DFT results

r²SCAN run on Fe2VC in No. 33 (remark: doubtful) finished: mean separation ⟨d⟩ between iron and its 2 closest neighbors = 2.039 Å
r²SCAN run on Co5FeB2 in No. 4 finished: mean separation ⟨d⟩ between iron and its 2 closest neighbors = 2.100 Å, mean separation ⟨d⟩ between cobalt and its 2 closest neighbors = 2.038 Å